First-principles data

Y₂Sc₃GaN₆ in C2/m
functional: r2SCAN
volume: 12.2 Å³ per atom

SbGaP₂ in P3m1
functional: r2SCAN
density of states within about 0.2 eV of the Fermi level: 0.363 states/eV per atom